DFT results

| formula | system | theory | V-O Wiberg bond order (bond to the leaving group) | IAO charge on the central V atom [e] | intrinsic atomic orbital (IAO) charge of the departing oxygen [e] |
|---|---|---|---|---|---|
| second TS of aqueous V–O bond scission by the HF/H₃O⁺ pair in VO(OH)₂-OVO(OH)₂ (a molecular model of V₂O₅) | 3 further explicit waters, etchant at 1 mol/L, its parts already together, a path on which the metal first binds the new group; at this point: H transfer | ωB97M-V/SMD//B3LYP-D4 | 0.38 | 1.48 | -0.75 |